Calculated properties

Within LDA, orthorhombic In2AlAs2Sb (Imm2) (under uniaxial strain of +1% in the [001] direction) is found to have an energy relative to the unstrained cell of 0.419 meV/atom and a uniaxial stress, positive in tension of 0.496 GPa.

tetragonal NaBa4Bi3O (I4/mcm) (under uniaxial strain of +1% in the [001] direction) was studied in PBEsol, where its calculated band gap equals 0.29 eV.

orthorhombic ZnScAlO4 (Imma) was studied in r²SCAN, where its energy of formation equals -2.99 eV per atom.

Within SevenNet-l3i5 (machine-learned potential), orthorhombic LiNbSO (Imm2) is found to have a bulk modulus of 52 GPa.